First-principles data

ZrN (No. 225), [100] compression with full transverse and shear relaxation by r²SCAN (remark: past the first instability in r2SCAN) => length of the most stretched Zr–N bond at 23.5% compressive strain 2.518 Å, length of the most stretched Zr–N bond at 24% compressive strain 2.541 Å, length of the most stretched Zr–N bond at 24.7% compressive strain 2.567 Å, length of the most stretched Zr–N bond at 25% compressive strain 2.605 Å